| Crystal | Symmetry | System | Functional | Surface formation energy [J m-2] |
|---|---|---|---|---|
| LiMgScWN4 | Pc | (010) surface | r2SCAN | 0.84 |
| CuBe2AlS4 | I-4, tetragonal | (121) facet | r2SCAN | 0.94 |